Computed values

C14H16CdI2N4O2 (C2/c) by r²SCAN+rVV10 → nearest neighbours (N–H) 1.02 Å, nearest neighbours (H–C) 1.08 Å, nearest neighbours (C–O) 1.22 Å, nearest neighbours (N–C) 1.34 Å, nearest neighbours (N–Cd) 2.27 Å, nearest neighbours (Cd–I) 2.73 Å
AuKS2 (P4/mbm) by r²SCAN+rVV10 → nearest neighbours (Au–S) 2.36 Å, nearest neighbours (K–S) 3.31 Å
Pd6AcRbO8 (Pm-3) by DFT-r2SCAN → nearest neighbours (Pd–O) 2.10 Å, nearest neighbours (Ac–O) 2.52 Å, nearest neighbours (Rb–O) 2.63 Å
C13H14FNO6 (P-1) by r²SCAN+rVV10 → nearest neighbours (C–H) 1.08 Å, nearest neighbours (C–O) 1.20 Å, nearest neighbours (O–N) 1.23 Å, nearest neighbours (C–C) 1.38 Å, nearest neighbours (C–F) 1.38 Å
Dy4B6O15 (C2/c) by DFT-r2SCAN → nearest neighbours (B–O) 1.42 Å, nearest neighbours (Dy–O) 2.22 Å
Au5Y4Ca (P4/mmm) by DFT-r2SCAN → nearest neighbours (Y–Au) 3.03 Å, nearest neighbours (Ca–Au) 3.21 Å
SmPr2K3Se6 (C2/m) by r²SCAN+rVV10 → nearest neighbours (Sm–Se) 2.94 Å, nearest neighbours (Pr–Se) 2.99 Å, nearest neighbours (K–Se) 3.28 Å
Ir5FeNb2 (Amm2) by DFT-r2SCAN → nearest neighbours (Fe–Ir) 2.69 Å, nearest neighbours (Ir–Ir) 2.69 Å, nearest neighbours (Nb–Ir) 2.73 Å
CsHgAsSe3 (P21/c) by r²SCAN+rVV10 → nearest neighbours (As–Se) 2.38 Å, nearest neighbours (Hg–Se) 2.60 Å, nearest neighbours (Cs–Se) 3.64 Å
FeTi2As (P2_1/m) by DFT-r2SCAN → nearest neighbours (Fe–As) 2.42 Å, nearest neighbours (Ti–Fe) 2.46 Å
Am2FeBaS5 (I4/mcm) by DFT-r2SCAN → nearest neighbours (Fe–S) 2.24 Å, nearest neighbours (Am–S) 2.78 Å, nearest neighbours (Ba–S) 3.34 Å
FeCuLa2O6 (C2/m) by r²SCAN+U → nearest neighbours (Fe–O) 1.97 Å, nearest neighbours (Cu–O) 1.98 Å, nearest neighbours (La–O) 2.41 Å
NH4In(C2O4)2·2H2O (P6_222) by r²SCAN+rVV10 → nearest neighbours (H–O) 0.97 Å, nearest neighbours (N–H) 1.03 Å, nearest neighbours (C–O) 1.25 Å, nearest neighbours (In–O) 2.19 Å
Ti3NbN (Pm-3m) by DFT-r2SCAN → nearest neighbours (Ti–N) 2.08 Å, nearest neighbours (Ti–Nb) 2.95 Å
Ba6S5F (C2/m) by r²SCAN+rVV10 → nearest neighbours (Ba–F) 3.10 Å, nearest neighbours (Ba–S) 3.13 Å
Co3Fe5 (C2) by DFT-r2SCAN → nearest neighbours (Fe–Co) 2.43 Å
Na2Si3O7 (sodium trisilicate) (P2_1/c) by DFT-r2SCAN → nearest neighbours (Si–O) 1.56 Å, nearest neighbours (Na–O) 2.23 Å
GaBaN (Cmcm) by DFT-r2SCAN → nearest neighbours (Ga–N) 1.82 Å, nearest neighbours (Ba–N) 2.70 Å
SnAs2Po4 (R-3m) by r²SCAN+rVV10 → nearest neighbours (As–Po) 2.94 Å, nearest neighbours (Sn–Po) 3.18 Å
PtSmGe (Pnma) by DFT-r2SCAN → nearest neighbours (Pt–Ge) 2.56 Å, nearest neighbours (Sm–Pt) 3.05 Å
Fr2S2O7 (P-1) by DFT-r2SCAN → nearest neighbours (S–O) 1.44 Å, nearest neighbours (Fr–O) 3.16 Å
Bi2Ca6P (P2_1/c) by r²SCAN+rVV10 → nearest neighbours (Ca–P) 2.76 Å, nearest neighbours (Ca–Bi) 3.20 Å
Sn3CdCu2S8 (R-3m) by DFT-r2SCAN → nearest neighbours (Cu–S) 2.21 Å, nearest neighbours (Sn–S) 2.58 Å, nearest neighbours (Cd–S) 2.70 Å
PaCoAl (P-62m) by DFT-r2SCAN → nearest neighbours (Co–Al) 2.52 Å, nearest neighbours (Pa–Co) 2.82 Å